Q: What does BEEF-vdW give for orthorhombic PbSn2Se2Te in Cmc2_1 (remark: doubtful: it includes the strain energy of another functional's geometry)?
A: The formation energy is -0.39 eV per atom.

Q: What does DFT (PBEsol) give for orthorhombic Ag9Li in Pmmm?
A: The formation energy is -0.04 eV per atom.